{"formula": "Janus SnSSe", "sg": "P3m1", "xc": "DFT-r2SCAN", "effective mass of electrons [m_0]": 0.38}
{"formula": "Pb2MgSe2Te", "sg": "P-3m1", "case": "under uniaxial strain of +1.6% in the [0001] direction", "xc": "DFT-PBEsol", "remark": "doubtful: the gap is so narrow that the bands may be inverted", "effective mass of electrons [m_0]": 0.20}
{"formula": "WMoTe4", "case": "2D sheet", "xc": "DFT-PBE", "effective mass of electrons [m_0]": 0.42}
{"formula": "LuCuNBr", "sg": "P3m1", "xc": "DFT-PBEsol", "effective mass of electrons [m_0]": 0.33}
{"formula": "Sr3HfTi2O9", "sg": "P4/mmm", "case": "pressurized to 12 GPa", "xc": "DFT-r2SCAN", "effective mass of electrons [m_0]": 0.64}
{"formula": "YLuH6O6", "sg": "P-6", "xc": "LAK", "effective mass of electrons [m_0]": 0.57}
{"formula": "Sr2TiSnO6", "sg": "Amm2", "xc": "LDA+U", "effective mass of electrons [m_0]": 0.45}
{"formula": "Ba3ZrTi2O9", "sg": "P4mm", "xc": "DFT-PBEsol", "effective mass of electrons [m_0]": 0.64}